According to B3LYP-D4/C-PCM, the second transition state in the aqueous cleavage of the Si-O bond of Si(CH3)2(OH)-OH (a cluster model of a low-k organosilicate) by HF (3 further explicit waters, etchant at 1 mol/L, associative path; at this point: Si-O breaks and 2 H transfers) has a Si–O(leaving group) distance of 1.851 Å and a magnitude of the unstable-mode frequency of 738 cm^-1.

According to r²SCAN+rVV10, Si(100)-(2×1), with one Cl on each dimer atom, after replacing 6.8 Cl per nm² by F (1.18 nm² cell) has an initial mean Bader charge of surface Si later bonded to 1 added F of 0.74 e, an average Bader charge on surface Si atoms with 1 added F, after surface modification of 0.89 e, an average backbond length to Si before the modification for surface Si bound to 1 of the added F (intact backbonds only) of 2.377 Å and an average backbond length to Si after the modification for surface Si bound to 1 of the added F (intact backbonds only) of 2.377 Å.

According to RPBE//rev-vdW-DF2, SiF2I2* dissociation to SiFI2* + F* on Si-terminated RhSi(011), a MnP-type structure indexed with b < a < c (remark: not checked against measurements) has a ΔE of reaction with adsorbates at infinite separation of -1.24 eV.

According to r²SCAN, an O atom (bonded to 1 Ga and 2 Zn; 2.93 Å from the defect) at an O vacancy holding one H (charge +1; as H on metal; the missing O was bonded to 2 In and 1 Ga; nearest metals Ga at 2.0 Å, In at 2.1 Å, In at 2.7 Å, Ga at 3.0 Å and Zn at 3.3 Å) in low-density amorphous structure of InGaZnO4 at 5.53 grams per cubic centimetre (remark: not checked against measurements; a learned potential made the glass; without the cell's charged background, about 0.2 eV higher per unit of positive charge; with the core hole its sign may differ) has an initial-state O 1s core-level shift (CLS) from the mean O binding energy in the defect-free film of 0.08 eV and an initial-state chemical shift of the O 1s XPS binding energy from the same atom's defect-free value of 0.20 eV.

At the B3LYP-D4/C-PCM level, the second intermediate in the aqueous cleavage of the Si-O bond of Si(OH)3-OB(OH)3⁻ (a cluster model of borosilicate glass) by HF with H3O⁺ (3 further explicit waters, etchant at 1 mol/L, its parts already together, associative path; at this point: adduct) shows a Si–O(leaving group) distance of 1.616 Å, a Si-F bond length (entering group) of 1.725 Å and an angle subtended at the central atom by the added group and the leaving group of 96 deg.

At the r²SCAN molecular dynamics level, the N primary knock-on atom (PKA) in Si3N4 (β-Si3N4 structure, on a threefold axis, bonded to 3 Si, 182-atom cell at 0 K, kicked along [-0.81 1 -0.19 -0.42], 18° from pointing at a bonded neighbour, on a line that passes 0.6 Å from the Si atom 1.6 Å ahead, one trajectory after a recoil of 32.6 eV) shows an instantaneous KE of the primary recoil (t = 291.49 fs) of 0.03 eV.

At the HSE06-D3(BJ)//r²SCAN+rVV10 level, gaseous InF(NMe2)2 (remark: only r2SCAN+rVV10 has a lab check's verdict) shows a dimerization energy per dimer, negative if bound of -2.26 eV.

According to PBE0-D3(BJ), gaseous MoCpEt(CO)3 has a shortest center-to-ligand Mo-C distance of 1.968 Å, a d_max(Mo-C), center to ligand of 2.377 Å, a q_IAO of the central Mo of 0.58 e and a Bader partial charge on the Mo centre of 1.38 e.

According to ωB97M-V//ωB97X-D3(BJ), the reaction PbOCl2(g) → PbCl2(g) + O(g) (remark: not checked against measurements) has a bond dissociation energy D_0 of 0.82 eV.

At the harmonic transition-state theory on r²SCAN+rVV10//rev-vdW-DF2 level, the reaction Ni(Me-amd)2* → Ni(Me-amd)* + Me-amd* on Ni-terminated δ-Ni2Si(100) (axes b < a < c) precovered with 6.4 CH3 per nm² (1.57 nm² cell, Me-amd: N,N'-dimethylacetamidinate) (remark: the same calculation in rev-vdW-DF2 missed its lab check on clean surfaces' barriers; the surface itself rearranges; the layer rearranges into a higher form than its reference, and a lower one may exist; the barrier may be too high, as the path starts above the reactants' lowest state; the saddle has no imaginary mode on a rigid slab; DFT didn't follow the whole path; the saddle is mainly another motion than the bond's breaking; may be too fast, as any rise to the separated fragments isn't counted) shows a log₁₀ of the forward rate constant k_f (s⁻¹) at 200 °C of 3.7, a log₁₀ of the forward rate constant k_f (s⁻¹) at 300 °C of 5.2 and a log₁₀ of the forward rate constant k_f (s⁻¹) at 400 °C of 6.3.

According to LAK + Boltzmann transport with a constant mean free path, tetragonal Li2CuSn2 (I41/amd) (crystal structure from r2SCAN) (remark: the same calculation in r2SCAN missed its lab check) has an apparent carrier concentration from the magnitude of the mean Hall coefficient at 295 K of 1.26 ×10²² cm⁻³ and a Hall mobility at 295 K divided by the mean free path in nm of 2.96 cm²/(V s).

At the r²SCAN+rVV10 level, a shorted capacitor of wurtzite AlN (0001) between CoSi2(110) electrodes (8 cation planes thick, fluorite-type CoSi2 strained to fit the film, abrupt single-domain model, at the interface that the polarization points away from) (remark: not checked against measurements) shows an area-normalised count of contacts from film nitrogen to electrode silicon of 9.6 per nm², a min. contact length (film N to electrode Si) of 1.84 Å, a mean contact distance d(N_film–Si_electrode) of 1.90 Å, an area-normalised count of contacts from film nitrogen to electrode cobalt of 7.2 per nm², a min. contact length (film N to electrode Co) of 2.06 Å and a mean contact distance d(N_film–Co_electrode) of 2.20 Å.